First-principles data

[PBEsol ΔSCF on r2SCAN+rVV10 geometries] α-cristobalite SiO₂ (101) with silanol number αOH = 4.9 nm⁻² (single silanols), surface O atom (bonded to Si, and to Si of the adsorbate; 0.3 Å below the adsorbate-free surface's top heavy atom) beside the adsorbed product of the step O-H* + SiMe(OMe)3 → O-SiMe(OMe)2* + MeOH, θ = 0.61 nm⁻² (remark: its lab check passed, but had no case like this; the product may have lower forms): O 1s binding energy (referenced to the vacuum level of the adsorbate-free surface, calibrated to one measured line) = 538.09 eV, O 1s core-level shift with respect to the substrate line = 0.14 eV
[RPBE on r2SCAN geometries] gallium antimonide (GaSb) [F4̄3m, cubic], Sb PKA, E_PKA = 15.7 eV, one run, T = 0 K, 144 atoms, CN = 4 (Ga), initial velocity ≈3° off [110] and 33° off the PKA→bonded neighbor vector, impact parameter b = 0.2 Å to Sb 4.3 Å ahead (remark: not checked against measurements): excess energy of the relaxed damaged cell over the undamaged cell = 2.81 eV